Within PBEsol, Nb$_2$RuN (space group P$\bar{6}$m2, no. 187) is found to have a (ρλ)_ab of 6.217 10⁻¹⁶ Ω m² and a ρλ along the c-axis of 13.00 10⁻¹⁶ Ω m².
SrPdAl3 (space group I4mm) was studied in PBEsol, where its (ρλ)_ab equals 11.63 10⁻¹⁶ Ω m², its ρλ along the c-axis equals 14.10 10⁻¹⁶ Ω m², its ν (Hill average) equals 0.285, its aggregate compressional wave velocity V$_P$ equals 5.271 km/s, its transverse wave speed c$_T$ in a polycrystalline solid equals 2.890 km/s and its Debye temperature (elastic) equals 350.5 K.
TiAg$_2$Sb (space group P4/mmm, no. 123) (on the lattice of TiCu2Sb) was studied in r2SCAN, where its (ρλ)_ab equals 11.83 10⁻¹⁶ Ω m² and its ρλ along the c-axis equals 20.92 10⁻¹⁶ Ω m².
Within r2SCAN, Lu2NO (space group R-3m) is found to have a (ρλ)_ab of 11.46 10⁻¹⁶ Ω m² and a ρλ along the c-axis of 14.63 10⁻¹⁶ Ω m².